Computed values

C15 ZrFe2 (110) surface; r²SCAN; surface energy 2.5 J/m²
BaSrZnP2 (001) surface (#36); r2SCAN+rVV10; surface energy 0.8 J/m²
Sc6Co2H (10-4) surface (#14), spin polarisation off; r²SCAN; surface energy 1.3 J/m²
TmMgGa (P-62m), (21-31) surface; r²SCAN; surface energy 1.3 J/m²
HgGaSbTe (11-20) surface (#160); r²SCAN; surface energy 0.3 J/m²
ThRu2Al10 (001) surface (#63); r²SCAN; surface energy 1.4 J/m²
La4S3 (I-43d), (111) surface; r²SCAN; surface energy 1.0 J/m²
NbO(PO4) (#9), (22-1) surface plane; r²SCAN (remark: may be polar); surface energy 1.2 J/m²
Cd4O3Se (103) surface (#121); r²SCAN; surface energy 0.8 J/m²
MoMn3B4 (011) surface (#6); r²SCAN; surface energy 2.9 J/m²
GeTe2 (001) surface (#14); r2SCAN+rVV10; surface energy 0.1 J/m²
Li3YIn4 (01-18) surface (#166); r2SCAN+rVV10; surface energy 0.8 J/m²
Pd6Si (111) surface (#63); r²SCAN; surface energy 1.5 J/m²
Na2SrCl4 (130) surface (#63); r²SCAN; surface energy 0.3 J/m²
ordered CdSe0.75S0.25 (102) surface (#121); r2SCAN+rVV10; surface energy 0.5 J/m²
B6P (02-21) surface (#166); r²SCAN (remark: may be polar); surface energy 3.0 J/m²